When the intermediate formed when Br2 oxidizes the Ga-P bond of the GaP model cluster Ga(OH)2(H2O)-PH2 in water (3 further explicit waters, etchant at 1 mol/L, multistep oxidation; at this point: with the bond whole and no new group other than water on the metal after the oxidant has split) is calculated with B3LYP-D4/C-PCM, the d(Ga–P) for the bond to the leaving group is 2.871 Å.